Simulation summary

amorphous HfO<sub>2</sub> with 6.7 × 10¹⁴ F atoms/cm², Mo(CO)6 adsorbed, 1.19 nm² cell by HSE06-D3(BJ)//r²SCAN+rVV10 (remark: not checked against measurements; includes a rearrangement of the surface; one patch of a glass that a learned potential made; the slab has a lower form) -> molecular adsorption energy (negative if bound) -0.99 eV
clean W(110), tricarbonyl(cycloheptatriene)molybdenum adsorbed on a full inhibitor layer of pyridine (bound by pyridine → C5H4N* + ½ H2; 4.7 per nm²), 1.48 nm² cell by rev-vdW-DF2//r²SCAN+rVV10 (remark: not checked against measurements) -> molecular adsorption energy (negative if bound) -0.54 eV
amorphous Si<sub>3</sub>N<sub>4</sub> bearing 4.3 fluorine atoms and 4.3 NH groups per square nanometer, bis(ethylbenzene)molybdenum adsorbed, 1.16 nm² cell by optB88-vdW//r²SCAN+rVV10 (remark: not checked against measurements; a structure isn't fully relaxed; crowded by its periodic images; one patch of a glass that a learned potential made; the slab has a lower form) -> molecular adsorption energy (negative if bound) -1.20 eV
GaN(0001), with OH on three in four of the top Ga atoms and H2O on the rest, tricarbonyl(trimethylenemethane)ruthenium adsorbed, 1.05 nm² cell by rev-vdW-DF2//r²SCAN+rVV10 (remark: not checked against measurements; the polar slab has an unscreened field; the slab has a lower form) -> molecular adsorption energy (negative if bound) -0.42 eV
clean Cu(111), tricarbonyl(trimethylenemethane)ruthenium adsorbed on a full inhibitor layer of HCOOH (bound by HCOOH → CHO2* + ½ H2; 6.7 per nm²), less one molecule per cell,, 1.48 nm² cell by optB88-vdW//r²SCAN+rVV10 (remark: not checked against measurements) -> molecular adsorption energy (negative if bound) -0.89 eV
amorphous Al2O3 with 7.2 OH per nm², MoO2Cl2 adsorbed on a full inhibitor layer of (dimethylamino)dimethyl(octyl)silane (bound by SiMe2(nOct)(NMe2) + H* → SiC10H23* + C2H7N; 2.7 per nm²), 1.11 nm² cell by ωB97M-V//r²SCAN+rVV10 (remark: not checked against measurements; one patch of a glass that a learned potential made; the slab has a lower form) -> molecular adsorption energy (negative if bound) -0.66 eV
clean (100) surface of TiN, (1,3-cyclohexadiene)(p-cymene)ruthenium adsorbed, 1.16 nm² cell by rev-vdW-DF2//r²SCAN+rVV10 (remark: not checked against measurements; crowded by its periodic images; the adsorbed molecule has a nearly broken bond) -> molecular adsorption energy (negative if bound) -1.16 eV
clean Mo(110), MoCl5 adsorbed on a full inhibitor layer of FC6H4NH2 (bound by FC6H4NH2 → C6H5NF* + ½ H2; 2.6 per nm²), less one molecule per cell,, 1.54 nm² cell by optB88-vdW//r²SCAN+rVV10 (remark: not checked against measurements; its electronic state is in doubt) -> molecular adsorption energy (negative if bound) -4.62 eV
clean Ru(0001), bis(cyclopentadienyl)dimethylhafnium adsorbed on a full inhibitor layer of aniline (bound by aniline → C6H6N* + ½ H2; 1.9 per nm²), 1.57 nm² cell by rev-vdW-DF2//r²SCAN+rVV10 (remark: not checked against measurements) -> molecular adsorption energy (negative if bound) -0.72 eV
amorphous SiO<sub>2</sub> with 4.1×10¹⁴ OH/cm², MoO2Cl2 adsorbed on a full inhibitor layer of phenol (bound by phenol + OH* → C6H5O* + H2O; 4.1 per nm²), less one molecule per cell,, 1.45 nm² cell by rev-vdW-DF2//r²SCAN+rVV10 (remark: not checked against measurements; one patch of a glass that a learned potential made; the slab has a lower form) -> molecular adsorption energy (negative if bound) -0.43 eV
disordered RuO2 layer on Ru(0001), with 3.8 OH per nm² (a model of ruthenium's native oxide), bis(ethylcyclopentadienyl)ruthenium adsorbed, 1.57 nm² cell by r²SCAN+rVV10 (remark: not checked against measurements; one patch of a glass that a learned potential made) -> molecular adsorption energy (negative if bound) -1.29 eV
amorphous Ta<sub>2</sub>O<sub>5</sub> with 4.7×10¹⁴ OH/cm², MoCl5 adsorbed on a full inhibitor layer of butanethiol (bound by BuSH + OH* → C4H9S* + H2O; 3.1 per nm²), less one molecule per cell,, 1.27 nm² cell by optB88-vdW//r²SCAN+rVV10 (remark: not checked against measurements; one patch of a glass that a learned potential made; the slab has a lower form) -> molecular adsorption energy (negative if bound) -1.61 eV